Simulation summary

When Fe₅Co₆Pt (space group #47) is calculated with EAM (force field) (remark: without LO-TO splitting), the top zone-centre optical mode is 320 cm⁻¹.